Within r2SCAN+U, Ba4Fe3MoO12 (P4/mmm) is found to have a magnetic moment per atom of 0.20 μ_B/atom.

Within r²SCAN, SrCuMgF6 (P-31c) is found to have a magnetic moment per atom of 0.11 μ_B/atom.

Within r²SCAN, Y3FeGe3 (C2/m) is found to have a magnetic moment per atom of 0.00 μ_B/atom.

Within r2SCAN+U, Sr2TiMoO6 (C2/m) is found to have a magnetic moment per atom of 0.00 μ_B/atom.

Within r²SCAN, Cu3TaNbO8 (P1) is found to have a magnetic moment per atom of 0.00 μ_B/atom.

Within r²SCAN, Ni4Rh3Zn (I4/mmm) is found to have a magnetic moment per atom of 0.69 μ_B/atom.

Within r2SCAN+rVV10, Na2PuBr6 (Pnnm) is found to have a magnetic moment per atom of 0.44 μ_B/atom.

Within r²SCAN, Sr2HfNbO6 (Fm-3m) is found to have a magnetic moment per atom of 0.03 μ_B/atom.

Within r²SCAN, Ca2NiPt4Sb3 (P-4m2) is found to have a magnetic moment per atom of 0.00 μ_B/atom.

CrRh4 (I4/mmm) was studied in r²SCAN, where its magnetic moment per atom equals 0.00 μ_B/atom.

Within r2SCAN+rVV10, C13H11Cl2CuN3OS (P-1) is found to have a magnetic moment per atom of 0.03 μ_B/atom.

Ti3NbMo (C2/m) was studied in r²SCAN, where its magnetic moment per atom equals 0.00 μ_B/atom.

Within r²SCAN, EuSc2Se4 (Pnma) is found to have a magnetic moment per atom of 0.00 μ_B/atom.

Within r²SCAN, La5RuAg4 (P4/mmm) is found to have a magnetic moment per atom of 0.04 μ_B/atom.

PuTaN3 (Pnma) was studied in r²SCAN, where its magnetic moment per atom equals 0.00 μ_B/atom.

Within r²SCAN, Pd7As (Fm-3m) is found to have a magnetic moment per atom of 0.10 μ_B/atom.

Within r2SCAN+rVV10, K3TlPu2S6 (C2/m) is found to have a magnetic moment per atom of 0.67 μ_B/atom.

Within r2SCAN+U, FeIn3Ti2O10 (P2_1) is found to have a magnetic moment per atom of 0.00 μ_B/atom.

TiMnIr6 (P4/mmm) was studied in r²SCAN, where its magnetic moment per atom equals 0.00 μ_B/atom.

Within r2SCAN+rVV10, NaInPaBr6 (P-31c) is found to have a magnetic moment per atom of 0.11 μ_B/atom.

Ba2CoCuN (P4/mmm) was studied in r²SCAN, where its magnetic moment per atom equals 0.00 μ_B/atom.

Within r²SCAN, Y5Al (P4/mmm) is found to have a magnetic moment per atom of 0.00 μ_B/atom.

Within r2SCAN+U, Ni(VO)2(PO4)2 (P2_1/c) is found to have a magnetic moment per atom of 0.00 μ_B/atom.

Within r²SCAN, CaGdAlO4 (I4mm) is found to have a magnetic moment per atom of 0.00 μ_B/atom.

Within r²SCAN, La3Ni3Ga2 (Cmcm) is found to have a magnetic moment per atom of 0.04 μ_B/atom.

Within r²SCAN, UGeSe (I4/mmm) is found to have a magnetic moment per atom of 0.00 μ_B/atom.

MnCoPtZn (F-43m) was studied in r²SCAN, where its magnetic moment per atom equals 0.00 μ_B/atom.

Within r²SCAN, ordered Hf0.5Ti0.5Nb (F-43m) is found to have a magnetic moment per atom of 0.37 μ_B/atom.

Mn2GaSe4 (Fd-3m) was studied in r²SCAN, where its magnetic moment per atom equals 1.28 μ_B/atom.

Within r2SCAN+rVV10, C28H14I2N4S12 (P-1) is found to have a magnetic moment per atom of 0.02 μ_B/atom.

Within r²SCAN, Mn3Pt12Si (P4/mmm) is found to have a magnetic moment per atom of 0.88 μ_B/atom.

CsK2PuF6 (R3) was studied in r²SCAN, where its magnetic moment per atom equals 0.50 μ_B/atom.